1. MgCdTe2 (space group R3m): PET-OMat-S (machine-learned potential) average volume per atom 35.4 Å^3/atom